Calculated properties

Crystal  Space group  Case  Theory  E_vac − E_VBM [eV]  expt.
CdSiSb2  -  (110)-oriented film, with a thickness of about 9 Å, orientation given in the ordered crystal's own axes  HISS  5.19  -
LaAgOSe  P4/nmm, no. 129  (1 0 0) surface plane, film 10.2 angstroms in thickness  r²SCAN+D3(BJ)-ATM  3.80  -
ordered CdS0.2Se0.8  I-4, no. 82  (1 0 0) surface plane, film 14.3 angstroms in thickness  HISS  6.49  -
ordered In0.4Ga0.6As0.4Sb0.6  Imm2, no. 44  (1 0 0) surface plane, film 8.6 angstroms in thickness  vdW-DF3-opt1  4.72  -
MgCdSeTe  R3m  (11-20) surface, 4.4 Å film  HSE06  6.41  -
Bi2Se3  P21/m, no. 11  (1 0 0) surface plane, film 7.2 angstroms in thickness  mBEEF  5.99  -
ordered Sn0.25Si0.25Ge0.5  Imm2, no. 44  (1 1 0) surface plane, H-capped slab of thickness 3.9 Å  PBEsol  5.66  -
Ag3AsS4  I-42m, no. 121  (1 0 0) surface plane, film 11.3 angstroms in thickness  PBEsol  5.89  -
CdHgSeTe  R3m  (11-20) surface, 4.5 Å film  HSEsol  5.90  -
ZnO  I4/m, no. 87  (1 0 0) surface plane, film 8.2 angstroms in thickness  LDA  5.95  ZnO (P63mc): ionisation energy 7.82 eV (photoemission threshold)
ordered Sn0.5Ge0.5S0.5Se0.5  Pmmn, no. 59  (1 0 0) surface plane, film 8.0 angstroms in thickness  HSE06  4.95  -
ThNiPb  F-43m, no. 216  (1 1 0) surface plane, film 13.9 angstroms in thickness  r2SCAN  3.57  -
Ga2AlAs3  C2, no. 5  (1 0 0) surface plane, film 6.0 angstroms in thickness  LDA  5.25  -
HfZrS2Se2  P21/m  sheet, 1 layer  HSE06+D3  6.47  -
AcZnAsO  P4/nmm  (100) surface, 4.1 Å film  HSE06  4.59  -
CsBF4  Pnma, no. 62  (0 1 0) surface plane, film 8.7 angstroms in thickness  LDA  8.42  -